Calculated properties

Ag3Al2Si2O9 (I41/amd) by DFT-r2SCAN -> formation enthalpy -2.03 eV per atom
Ge3Te4 (R-3m) by r2SCAN+rVV10 -> K_0 38 GPa
LiZn2AlO4 (Pmn21) by r2SCAN+rVV10 -> net spin moment 0.00 Bohr magnetons per atom
TaNbS3 (Cmc21) by DFT-r2SCAN -> cell volume per atom 18.4 Å³/atom